DFT results

Task: estimate the harmonic transition-state theory on RPBE//rev-vdW-DF2 result for the reaction H2* → 2 H* on Ru(0001) precovered with 1.3 dmbd per nm² (1.59 nm² cell, dmbd: 2,3-dimethylbutadiene).
Answer: log10 of the forward rate constant in s⁻¹ at 200 °C 13.0, log10 of the forward rate constant in s⁻¹ at 300 °C 13.1, log10 of the forward rate constant in s⁻¹ at 400 °C 13.1, log10 of the reverse reaction rate per site in s⁻¹ at unit coverages and 300 °C 6.9 and log10 of the reactive sticking probability at 300 °C, assuming no blocking by the layer -0.2

Task: estimate the harmonic transition-state theory on RPBE//rev-vdW-DF2 result for c-[C(C)CHCHCHCHCH]* → CHCHCHCHCHCC* on Mo(110).
Answer: log10 of the forward rate constant in s⁻¹ at 200 °C 5.2, log10 of the forward rate constant in s⁻¹ at 300 °C 6.6, log10 of the forward rate constant in s⁻¹ at 400 °C 7.6 and log₁₀ of the backward rate constant k_b (s⁻¹) at 300 °C 2.4

Task: estimate the harmonic transition-state theory on optB88-vdW//rev-vdW-DF2 result for *H2O → *OH + *H on Rh(111) predosed with oxygen to 11.9 atoms nm⁻² (simulation cell of 1.01 nm² in the surface plane) (remark: the same calculation in rev-vdW-DF2 missed its lab check on clean surfaces' barriers).
Answer: log10 of the forward rate constant in s⁻¹ at 200 °C -2.4, log10 of the forward rate constant in s⁻¹ at 300 °C 0.2, log10 of the forward rate constant in s⁻¹ at 400 °C 2.1, log10 of the reverse reaction rate per site in s⁻¹ at unit coverages and 300 °C 12.4 and log10 of the reactive sticking probability at 300 °C, assuming no blocking by the layer -9.9